First-principles data

| formula | system | theory | remark | vertical ionization energy [eV] | adiabatic ionization energy [eV] | adiabatic electron affinity [eV] | anion vertical detachment energy [eV] |
|---|---|---|---|---|---|---|---|
| gaseous Y(allyl)3 | name: tris(allyl)yttrium | ωB97M-V//ωB97X-D3(BJ) | not checked against measurements | 7.55 | 7.09 | 0.26 | 0.39 |
| gaseous ZnCl(NC4H8) | name: chloro(pyrrolidino)zinc | CCSD(T)//ωB97X-D3(BJ) | not checked against measurements | 8.09 | 7.69 | 0.54 | 1.82 |